Calculated properties

We ran Hartree-Fock on GaZn2CuTe4 in I-42m (under biaxial strain of -1.6% in the (100) plane) and found that its computed smallest valence-to-conduction band gap at the same k-point is 7.497 eV.